Calculated properties

We ran HSE on Cu at an interstitial site in sapphire (Al₂O₃) (in its lowest form at each charge) (remark: the supercell may bias an open shell's anisotropy; not checked against measurements) and found that its formation energy relative to the unstrained crystal at -1.5% hydrostatic volume strain, charge +2, Fermi energy at the valence band edge is 294 meV, its formation energy relative to the unstrained crystal at +1.5% hydrostatic volume strain, charge +2, Fermi energy at the valence band edge is -284 meV, its change in defect formation energy at -2% biaxial strain in the (001) plane for charge state +2, with the Fermi level at the VBM is 436 meV, its change in defect formation energy at +2% biaxial strain in the (001) plane for charge state +2, with the Fermi level at the VBM is 41 meV, its ΔE_form (-1% strain, uniaxial stress ∥ [100], q = +2, EF at VBM, most stable orientation) is 56 meV and its ΔE_form (+1% strain, uniaxial stress ∥ [100], q = +2, EF at VBM, most stable orientation) is -23 meV.

We ran HSE on a pair made of a N-on-O substitution and a Li-on-Ga substitution in monoclinic Ga₂O₃ (in its lowest form at each charge) (remark: not checked against measurements) and found that its formation energy relative to the unstrained crystal at -1.5% hydrostatic volume strain, charge +3, Fermi energy at the valence band edge is 143 meV, its formation energy relative to the unstrained crystal at +1.5% hydrostatic volume strain, charge +3, Fermi energy at the valence band edge is -158 meV, its change in defect formation energy at -2% biaxial strain in the (001) plane for charge state +3, with the Fermi level at the VBM is 261 meV, its change in defect formation energy at +2% biaxial strain in the (001) plane for charge state +3, with the Fermi level at the VBM is -151 meV, its change in defect formation energy at -1% strain under uniaxial stress along [100], charge state +3, Fermi level at the VBM is 46 meV and its change in defect formation energy at +1% strain under uniaxial stress along [100], charge state +3, Fermi level at the VBM is -51 meV.

We ran HSE on Ti on Hf's site in HfSiO4 (I41/amd) (in its lowest form at each charge) (remark: not checked against measurements) and found that its ΔEf (q = 0) at a hydrostatic volume change ΔV/V0 = -1.5% is -155 meV, its ΔEf (q = 0) at a hydrostatic volume change ΔV/V0 = +1.5% is 145 meV, its E_form(ε_biax = -2%) − E_form(ε_biax = 0), (001) plane, q = 0 is -355 meV, its E_form(ε_biax = +2%) − E_form(ε_biax = 0), (001) plane, q = 0 is 247 meV, its strain-induced shift in formation energy for the lowest-energy defect orientation, uniaxial stress along [100], -1% strain, q = 0 is -78 meV and its strain-induced shift in formation energy for the lowest-energy defect orientation, uniaxial stress along [100], +1% strain, q = 0 is 66 meV.

We ran HSE on a pair made of an O-site vacancy and a C-on-O substitution in HfO₂ (#29) (in its lowest form at each charge) (remark: not checked against measurements) and found that its formation energy relative to the unstrained crystal at -1.5% hydrostatic volume strain, charge -4, Fermi energy at the valence band edge is 232 meV, its formation energy relative to the unstrained crystal at +1.5% hydrostatic volume strain, charge -4, Fermi energy at the valence band edge is -223 meV, its change in defect formation energy at -2% biaxial strain in the (001) plane for charge state -4, with the Fermi level at the VBM is 82 meV, its change in defect formation energy at +2% biaxial strain in the (001) plane for charge state -4, with the Fermi level at the VBM is -280 meV, its change in defect formation energy at -1% strain under uniaxial stress along [100], charge state -4, Fermi level at the VBM is -107 meV and its change in defect formation energy at +1% strain under uniaxial stress along [100], charge state -4, Fermi level at the VBM is 83 meV.

When the B–vacancy pair in Si (in its lowest form at each charge) is calculated with HSE, the formation energy relative to the unstrained crystal at -1.5% hydrostatic volume strain, charge +1, Fermi energy at the valence band edge is -170 meV, the formation energy relative to the unstrained crystal at +1.5% hydrostatic volume strain, charge +1, Fermi energy at the valence band edge is 138 meV, the E_f(ε) − E_f(0) for charge state q = +1 with EF at the VBM, biaxial strain ε = +2% in the (001) plane, most favorable orientation is 333 meV and the ΔE_form (+1% strain, uniaxial stress ∥ [110], q = +1, EF at VBM, most stable orientation) is 42 meV.

We ran HSE on a Hg-on-Si substitution in β-Si₃N₄ (in its lowest form at each charge) (remark: the supercell may bias an open shell's anisotropy; not checked against measurements) and found that its formation energy relative to the unstrained crystal at -1.5% hydrostatic volume strain, charge -1, Fermi energy at the valence band edge is 368 meV, its formation energy relative to the unstrained crystal at +1.5% hydrostatic volume strain, charge -1, Fermi energy at the valence band edge is -366 meV, its change in defect formation energy at -2% biaxial strain in the (001) plane for charge state -1, with the Fermi level at the VBM is 646 meV, its ΔE_form (-1% strain, uniaxial stress ∥ [100], q = -1, EF at VBM, most stable orientation) is 7 meV and its ΔE_form (+1% strain, uniaxial stress ∥ [100], q = -1, EF at VBM, most stable orientation) is -179 meV.

When a Sc-on-Si substitution in 4H-SiC (in its lowest form at each charge) is calculated with HSE (remark: not checked against measurements), the ΔEf (q = 0) at a hydrostatic volume change ΔV/V0 = -1.5% is 202 meV, the ΔEf (q = 0) at a hydrostatic volume change ΔV/V0 = +1.5% is -199 meV, the E_form(ε_biax = -2%) − E_form(ε_biax = 0), (001) plane, q = 0 is 544 meV, the E_form(ε_biax = +2%) − E_form(ε_biax = 0), (001) plane, q = 0 is -575 meV, the strain-induced shift in formation energy for the lowest-energy defect orientation, uniaxial stress along [100], -1% strain, q = 0 is 100 meV and the strain-induced shift in formation energy for the lowest-energy defect orientation, uniaxial stress along [100], +1% strain, q = 0 is -122 meV.

When a F-on-O substitution in monoclinic ZrO₂ (in its lowest form at each charge) is calculated with HSE (remark: the supercell may bias an open shell's anisotropy; not checked against measurements), the ΔEf (q = 0) at a hydrostatic volume change ΔV/V0 = -1.5% is 41 meV, the ΔEf (q = 0) at a hydrostatic volume change ΔV/V0 = +1.5% is -38 meV, the E_form(ε_biax = -2%) − E_form(ε_biax = 0), (001) plane, q = 0 is 48 meV, the E_form(ε_biax = +2%) − E_form(ε_biax = 0), (001) plane, q = 0 is -73 meV, the change in defect formation energy at -1% strain under uniaxial stress along [100], charge state 0 is 24 meV and the change in defect formation energy at +1% strain under uniaxial stress along [100], charge state 0 is -26 meV.

When a S-on-O substitution in α-quartz SiO₂ (in its lowest form at each charge) is calculated with HSE (remark: not checked against measurements), the ΔEf (q = 0) at a hydrostatic volume change ΔV/V0 = -1.5% is 62 meV, the ΔEf (q = 0) at a hydrostatic volume change ΔV/V0 = +1.5% is -58 meV, the E_form(ε_biax = -2%) − E_form(ε_biax = 0), (001) plane, q = 0 is 164 meV, the E_form(ε_biax = +2%) − E_form(ε_biax = 0), (001) plane, q = 0 is -149 meV, the strain-induced shift in formation energy for the lowest-energy defect orientation, uniaxial stress along [100], -1% strain, q = 0 is 24 meV and the strain-induced shift in formation energy for the lowest-energy defect orientation, uniaxial stress along [100], +1% strain, q = 0 is -58 meV.

We ran HSE on interstitial H next to interstitial O in HfZrO4 (Pc) (an ordered alloy, in its lowest form at each charge) (remark: not checked against measurements) and found that its formation energy relative to the unstrained crystal at -1.5% hydrostatic volume strain, charge -3, Fermi energy at the valence band edge is 220 meV, its formation energy relative to the unstrained crystal at +1.5% hydrostatic volume strain, charge -3, Fermi energy at the valence band edge is -211 meV, its change in defect formation energy at -2% biaxial strain in the (001) plane for charge state -3, with the Fermi level at the VBM is 92 meV, its change in defect formation energy at +2% biaxial strain in the (001) plane for charge state -3, with the Fermi level at the VBM is -224 meV, its change in defect formation energy at -1% strain under uniaxial stress along [100], charge state -3, Fermi level at the VBM is -78 meV and its change in defect formation energy at +1% strain under uniaxial stress along [100], charge state -3, Fermi level at the VBM is 58 meV.

We ran GGA-PBEsol on Al on a lattice site in Nb (remark: this method makes the host too soft in shear; this method missed its lab check) and found that its change in defect formation energy at -1.5% volumetric strain under hydrostatic deformation is -39 meV, its change in defect formation energy at +1.5% volumetric strain under hydrostatic deformation is 35 meV, its E_f(ε) − E_f(0) for biaxial strain ε = -2% in the (110) plane is -30 meV, its E_f(ε) − E_f(0) for biaxial strain ε = +2% in the (110) plane is 34 meV, its ΔE^f (σ ∥ [100], ε = -1%) is -11 meV and its ΔE^f (σ ∥ [100], ε = +1%) is 5 meV.

When a pair made of a C-on-N substitution and a B-on-Al substitution in AlN (in its lowest form at each charge) is calculated with HSE (remark: not checked against measurements), the ΔEf (q = 0) at a hydrostatic volume change ΔV/V0 = -1.5% is -132 meV, the ΔEf (q = 0) at a hydrostatic volume change ΔV/V0 = +1.5% is 126 meV, the E_form(ε_biax = +2%) − E_form(ε_biax = 0), (001) plane, q = 0 is 156 meV, the strain-induced shift in formation energy for the lowest-energy defect orientation, uniaxial stress along [100], -1% strain, q = 0 is -42 meV and the strain-induced shift in formation energy for the lowest-energy defect orientation, uniaxial stress along [100], +1% strain, q = 0 is 23 meV.

When a pair made of a Si-site vacancy and a F-on-O substitution in sinoite (Si₂N₂O) (in its lowest form at each charge) is calculated with HSE (remark: the supercell may bias an open shell's anisotropy; not checked against measurements), the formation energy relative to the unstrained crystal at -1.5% hydrostatic volume strain, charge -1, Fermi energy at the valence band edge is 54 meV, the formation energy relative to the unstrained crystal at +1.5% hydrostatic volume strain, charge -1, Fermi energy at the valence band edge is -76 meV, the change in defect formation energy at -2% biaxial strain in the (001) plane for charge state -1, with the Fermi level at the VBM is 84 meV, the change in defect formation energy at +2% biaxial strain in the (001) plane for charge state -1, with the Fermi level at the VBM is -306 meV, the change in defect formation energy at -1% strain under uniaxial stress along [100], charge state -1, Fermi level at the VBM is 59 meV and the change in defect formation energy at +1% strain under uniaxial stress along [100], charge state -1, Fermi level at the VBM is -82 meV.

When a vacancy of O next to a vacancy of Y in cubic Y2O3 (Ia-3) (in its lowest form at each charge) is calculated with HSE (remark: not checked against measurements), the formation energy relative to the unstrained crystal at -1.5% hydrostatic volume strain, charge -3, Fermi energy at the valence band edge is 188 meV, the formation energy relative to the unstrained crystal at +1.5% hydrostatic volume strain, charge -3, Fermi energy at the valence band edge is -203 meV, the E_f(ε) − E_f(0) for charge state q = -3 with EF at the VBM, biaxial strain ε = -2% in the (001) plane, most favorable orientation is 71 meV, the E_f(ε) − E_f(0) for charge state q = -3 with EF at the VBM, biaxial strain ε = +2% in the (001) plane, most favorable orientation is -503 meV, the ΔE_form (-1% strain, uniaxial stress ∥ [110], q = -3, EF at VBM, most stable orientation) is -23 meV and the ΔE_form (+1% strain, uniaxial stress ∥ [110], q = -3, EF at VBM, most stable orientation) is -142 meV.

When a F-on-O substitution in ZnO (in its lowest form at each charge) is calculated with HSE (remark: not checked against measurements), the formation energy relative to the unstrained crystal at -1.5% hydrostatic volume strain, charge +1, Fermi energy at the valence band edge is 82 meV, the formation energy relative to the unstrained crystal at +1.5% hydrostatic volume strain, charge +1, Fermi energy at the valence band edge is -81 meV, the change in defect formation energy at -2% biaxial strain in the (001) plane for charge state +1, with the Fermi level at the VBM is 140 meV, the change in defect formation energy at +2% biaxial strain in the (001) plane for charge state +1, with the Fermi level at the VBM is -160 meV, the change in defect formation energy at -1% strain under uniaxial stress along [100], charge state +1, Fermi level at the VBM is 37 meV and the change in defect formation energy at +1% strain under uniaxial stress along [100], charge state +1, Fermi level at the VBM is -6 meV.

When Ru on Ti's site in rock-salt TiN (Fm-3m) is calculated with GGA-PBEsol (remark: not checked against measurements), the change in defect formation energy at -1.5% volumetric strain under hydrostatic deformation is 17 meV, the change in defect formation energy at +1.5% volumetric strain under hydrostatic deformation is -16 meV, the E_f(ε) − E_f(0) for biaxial strain ε = -2% in the (001) plane is 44 meV, the E_f(ε) − E_f(0) for biaxial strain ε = +2% in the (001) plane is -26 meV, the ΔE^f (σ ∥ [100], ε = -1%) is 9 meV and the ΔE^f (σ ∥ [100], ε = +1%) is -6 meV.